First-principles data

* amorphous Ga40In31Hf29 oxide: r2SCAN with HSE06's shift (remark: a learned potential made the glass) real part of the refractive index at 633 nm 1.998
* amorphous Nb39Hf33Zr28 oxide: r2SCAN (remark: a learned potential made the glass) total dielectric constant (electronic + ionic) 20.9
* glassy Fe0.63Co0.21Zr0.09Ta0.07: r2SCAN (remark: a learned potential made the glass) density 8.660 g/cm3, mean coordination 12.7, average distance between bonded atoms 2.663 angstrom, formation energy 0.0507 eV atom⁻¹
* Zn0.56Ga0.37W0.07O1.325 glass: r2SCAN (remark: a learned potential made the glass) total dielectric constant (electronic + ionic) 13.9